Simulation summary

Cs2PtF4Cl2 (I4/mmm), +2% strain along the [001] axis, no transverse cell relaxation; r²SCAN (remark: without LO-TO splitting); highest-frequency Γ mode without LO–TO splitting 560 cm^-1
Co2IrAl3 (P4/mmm); HSE (remark: without LO-TO splitting); highest-frequency Γ mode without LO–TO splitting 429 cm^-1
AuBr (Cmme); rev-vdW-DF2 (remark: without LO-TO splitting); highest-frequency Γ mode without LO–TO splitting 226 cm^-1
Pb3SnS4 (R-3m), (0001)-plane biaxial strain: -1.2%; DFT-LDA (remark: without LO-TO splitting); highest-frequency Γ mode without LO–TO splitting 240 cm^-1